DFT results

CaCu$_{2}$GaGe (space group Imm2) by r²SCAN -> absolute value of eQV_zz/h at the gallium nucleus 7.17 MHz, maximum gallium nuclear quadrupole resonance (NQR) frequency 3.96 MHz, main component V$_{zz}$ of the EFG tensor at Ge -2.69 ×10²¹ V/m², germanium electric field gradient (EFG) asymmetry parameter 0.75, absolute value of eQV_zz/h at the germanium nucleus 12.7 MHz, maximum germanium nuclear quadrupole resonance (NQR) frequency 2.02 MHz
Co$_{2}$ZnZr$_{8}$ (space group C2/m) by r²SCAN -> bare intraband plasma frequency ħω_p 2.44 eV, minimum unscreened plasma energy over polarizations 2.06 eV, energy of the lowest plasmon mode 15.83 eV, solar absorptance α$_{s}$ (opaque) 41 %, fraction of daylight transmitted by a 10-nm-thick film 18 %, width of the hyperbolic region 0.00 eV
Ho2ReB6 (space group Pbam) by r²SCAN (remark: 4f levels left out) -> calculated E$_{gap}$ with SO coupling 0.00 eV
Al$_{9}$Ru$_{2}$Y$_{3}$ (space group Immm) by r²SCAN -> minimum Al–Al interatomic distance 2.57 Å, minimum ruthenium–aluminum bond distance d$_{min}$ 2.57 Å, minimum yttrium–ruthenium bond distance d$_{min}$ 3.01 Å, minimum yttrium–aluminum bond distance d$_{min}$ 3.12 Å